Computed values

Hf2N2O in #12 (ε_biax = +2% in the (001) plane, all other strains zero) was studied in DFT (PBEsol), where its electron effective mass m* equals 1.13 m0.